{"compound": "Ba2MgSn6", "space_group": "P-3m1", "method": "MACE-MPA-0 (machine-learned potential)", "lowest optical phonon at the zone centre (negative if imaginary) [cm⁻¹]": 53.12}